Computed values

| crystal | symmetry | system | functional | remark | result | measured |
|---|---|---|---|---|---|---|
| monoclinic NbTaCS2 | C2/m | fixed TaNbCSe2 cell | DFT-r2SCAN | - | density of states within about 0.2 eV of the Fermi energy 0.285 states/eV per atom | - |
| chalcopyrite CdGeAs2 | - | - | HISS | - | theoretical minimum vertical band gap 0.903 eV | band gap = 0.53 eV (chalcopyrite, 298 K) |
| VTi2SiC4 | P3m1 | - | DFT-r2SCAN | - | density of states within about 0.2 eV of the Fermi energy 0.321 states/eV per atom | - |
| tetragonal CuIrTi | I4mm | - | DFT-HSE06 | doubtful: it includes the strain energy of another functional's geometry | formation enthalpy -0.61 eV per atom | - |
| Al4Sb3Se | Pmm2 | - | DFT-r2SCAN | - | formation enthalpy -0.11 eV per atom | - |
| trigonal GaIn2Na3O6 | P-31m | [0001] axis strained uniaxially by +2% | DFT-r2SCAN | - | E_strained − E_unstrained 3.228 meV atom⁻¹; σ (uniaxial, tension positive) 4.270 GPa | - |
| orthorhombic CaB2C2 | Pnnm | - | OFR2 | - | formation enthalpy -0.29 eV per atom | - |
| tetragonal AuRb5O2Te | P4/mmm | - | LAK | doubtful: it includes the strain energy of another functional's geometry | formation enthalpy -1.24 eV per atom | - |
| trigonal AlGa2PSb2 | P3m1 | (10-10) biaxial strain, ε = +1% | DFT-r2SCAN | - | unit-cell parameter c 10.41 Å; density 4.605 g/cm^3; average nearest-neighbor distance ⟨dNN⟩ 2.517 Å; minimum distance from Ga to its nearest neighbors 2.373 Å; first-shell Ga bond distance (max.) 2.676 Å; strain component in the direction normal to (10-10) -0.603 % | - |
| monoclinic RhTeS2 | C2/m | - | PET-OMat-S (machine-learned potential) | - | lowest optical phonon frequency at Γ (imaginary shown as negative) 63.96 cm^-1 | - |
| tetragonal Zn2Cu2CaB | P4/mmm | - | vdW-DF-cx | - | density of states within about 0.2 eV of the Fermi energy 0.251 states/eV per atom | - |
| Na2HgBr2I2 | P1 | - | TM | doubtful: it includes the strain energy of another functional's geometry | formation enthalpy -1.07 eV per atom | - |